First-principles data

r²SCAN run on Mg2Ni5ZnB2 in P4/mbm finished: volume = 11 Å³/atom
r²SCAN run on FrSr2Nb3O10 in P4/mmm finished: volume = 15 Å³/atom
r²SCAN run on Eu3SbO7 in Cmcm finished: volume = 14 Å³/atom
r2SCAN+rVV10 run on CsTl2F3 in Pmc21 finished: volume = 23 Å³/atom
r2SCAN+rVV10 run on Ce6SbS12 in R-3 finished: volume = 26 Å³/atom
r²SCAN run on Sc8AgTe3 in Pm finished: volume = 24 Å³/atom
r2SCAN+rVV10 run on C15H12N4O4S in P-1 finished: volume = 10 Å³/atom
r²SCAN run on K2Tc3S6 in C2/c finished: volume = 22 Å³/atom